{"formula": "YSc3Sb4", "sg": "#65", "case": "point defect Zr_Sc (site 1 of 2), 1/12 substitution", "xc": "N12", "remark": "doubtful: it includes the strain energy of another functional's geometry", "ΔE_sub [eV]": 0.32}
{"formula": "Cd3Zn5Se4Te4", "sg": "#160", "case": "point defect S_Se (site 4 of 4), 1/12 substitution", "xc": "r²SCAN+D3(BJ)", "remark": "doubtful: it includes the strain energy of another functional's geometry", "ΔE_sub [eV]": -0.23}
{"formula": "Mo2C", "sg": "#162", "case": "point defect Si_C (site 1 of 2), 1/9 substitution", "xc": "HSE06", "ΔE_sub [eV]": 2.82}
{"formula": "Rh5PdSe8", "sg": "#22", "case": "point defect Te_Se (next to 1 Pd and 3 Rh), 1/16 substitution", "xc": "PBEsol", "ΔE_sub [eV]": 0.16}
{"formula": "Hf2Sn2S5Se3", "sg": "#6", "case": "point defect As_S (site 2 of 5), 1/10 substitution", "xc": "r²SCAN+rVV10", "remark": "doubtful: it includes the strain energy of another functional's geometry", "ΔE_sub [eV]": 2.94}
{"formula": "RbRuCl6", "sg": "#166", "case": "point defect O_Cl, 1/24 substitution", "xc": "PBEsol", "ΔE_sub [eV]": 0.37}
{"formula": "Zr3TiS8", "case": "point defect As_S (next to 1 Ti and 2 Zr) in a sheet, 1/24 substitution", "xc": "BEEF-vdW", "remark": "doubtful: it includes the strain energy of another functional's geometry", "ΔE_sub [eV]": 2.61}
{"formula": "LaAlGe", "sg": "#194", "case": "point defect Hf_La (site 1 of 2), 1/12 substitution", "xc": "r2SCAN", "ΔE_sub [eV]": 2.45}
{"formula": "HfNbTi2O8", "sg": "#25", "case": "point defect N_O (site 8 of 8), 1/16 substitution", "xc": "HSE06", "ΔE_sub [eV]": 2.81}
{"formula": "MgPb6S7", "sg": "P-1", "case": "Sb substituting for S (site 4 of 4), 1 in 14", "xc": "r2SCAN", "ΔE_sub [eV]": 2.74}
{"formula": "MoIr3", "sg": "P63/mmc", "case": "Pd substituting for Ir, 1 in 18", "xc": "PBEsol", "ΔE_sub [eV]": 0.70}
{"formula": "Ruddlesden-Popper Sr2TiO4", "sg": "#139", "case": "point defect Ce_Sr, 1/10 substitution", "xc": "SevenNet-0 (machine-learned potential)", "ΔE_sub [eV]": -0.61}
{"formula": "Pd5In2Ge", "sg": "Pbam", "case": "Zn substituting for In, 1 in 8", "xc": "r2SCAN", "ΔE_sub [eV]": 0.12}
{"formula": "Zr5Te4", "sg": "#87", "case": "point defect B_Te, 1/12 substitution", "xc": "PBEsol", "ΔE_sub [eV]": 2.92}
{"formula": "Zn5SSe4", "sg": "I-4", "case": "Te substituting for Se, 1 in 16", "xc": "HSE06", "remark": "doubtful: it includes the strain energy of another functional's geometry", "ΔE_sub [eV]": 0.70}
{"formula": "LaYAuSi3", "sg": "#69", "case": "point defect Cu_Au, 1/4 substitution", "xc": "r2SCAN", "ΔE_sub [eV]": 0.50}
{"formula": "Sn4Si4C3Ge5", "sg": "P1", "case": "Ga substituting for Si (site 1 of 4), 1 in 8", "xc": "r2SCAN", "ΔE_sub [eV]": -0.44}
{"formula": "CsSiTe3", "sg": "#9", "case": "point defect P_Si (site 1 of 2), 1/8 substitution", "xc": "r2SCAN", "ΔE_sub [eV]": 1.39}
{"formula": "NaTl3Cu4Te2O12", "sg": "#12", "case": "point defect Ag_Cu, 1/8 substitution", "xc": "HSE06", "remark": "not the ground state; doubtful: it includes the strain energy of another functional's geometry", "ΔE_sub [eV]": 2.01}
{"formula": "3C-Ag", "case": "point defect In_Ag, 1/27 substitution", "xc": "HSE06", "ΔE_sub [eV]": -0.28}
{"formula": "Cd7ZnSeTe7", "sg": "Cm", "case": "Sb substituting for Te (site 3 of 7), 1 in 21", "xc": "HSE06", "remark": "doubtful: it includes the strain energy of another functional's geometry", "ΔE_sub [eV]": 1.98}
{"formula": "cubic BaZrO3", "case": "point defect Co_Zr, 1/8 substitution", "xc": "PBEsol", "remark": "doubtful", "ΔE_sub [eV]": 8.97}
{"formula": "Co2ZrSi2", "sg": "I4/mmm", "case": "Hf substituting for Co, 1 in 10", "xc": "MACE-MPA-0 (machine-learned potential)", "ΔE_sub [eV]": 1.84}
{"formula": "AgCuGa4", "sg": "#123", "case": "point defect Zn_Ag, 1/4 substitution", "xc": "TM", "remark": "doubtful: it includes the strain energy of another functional's geometry", "ΔE_sub [eV]": -0.04}